| compound | system | functional | remark | ε(0/-1) − E_VBM, Si [eV] | energy from the 0/-1 defect level up to the conduction band minimum of silicon [eV] | ε(0/-1) − E_VBM, a-SiO₂ [eV] | energy from the 0/-1 transition level up to the amorphous SiO₂ CBM [eV] |
|---|---|---|---|---|---|---|---|
| a Si vacancy near the interface of SiO2 on Si(111) | 4.9 Å into the Si from interface 1, at a site bonded to 4 Si | HSE06 | one site in one model; a nearby site is lower; a lower state of another sort isn't counted; this method missed its lab check | 0.81 | 0.32 | 4.31 | 3.16 |